Computed values

- Mn2B in Fddd, no. 70, (010) surface, 3.5 Å thick: HSE06 near-Fermi-level density of states (DOS, window half-width ≈ 0.2 eV) 0.303 states/eV per atom, spin polarization around the Fermi energy -19.17 %, largest local spin magnetic moment μ_spin 3.735 μB
- orthorhombic perovskite ScAlO3, Ta(Al), doped with 25% tantalum: HSE06 cell length a 5.437 angstrom, unit-cell parameter b 7.184 angstrom, c 4.993 angstrom, average nearest-neighbor distance at the 6-coordinate dopant site 2.054 angstrom, relative change in mean atomic volume 5.301 %
- Hf3VN4 in Pm-3m: HSE06 (remark: not the ground state; doubtful: it includes the strain energy of another functional's geometry) mixing enthalpy with respect to Fm-3m HfN and Fm-3m VN -156.5 meV atom⁻¹
- LiCNS in Pnma, no. 62, C(S)^0, 32-atom host supercell: GGA-PBEsol calculated largest spacing between adjacent energy levels near the Fermi level 2.064 eV, calculated E_LUMO − E_HOMO 0.876 eV